Simulation summary

Calculations on BaB2O3F2 [P31m, No. 157] with rev-vdW-DF2 yield a theoretical direct gap E_g,dir of 7.352 eV.
With HSE06, we obtain for the calcium magnesium arsenide CaMg5As4 [P-3m1, No. 164] a theoretical direct gap E_g,dir of 2.004 eV.